DFT results

Task: estimate the r²SCAN+rVV10 result for an S atom (bonded to H and C, and to Ga of the surface) of intact adsorbed EtSH on clean (10-10)-oriented GaN surface (adsorbed at an areal density of 1.01/nm²) (remark: at best metastable, as a reacted form is lower).
Answer: bond length S-H 1.35 Å, bond length S-C 1.84 Å, bond length S-Ga (to the surface) 2.46 Å and height above the adsorbate-free surface's top heavy atom 2.2 Å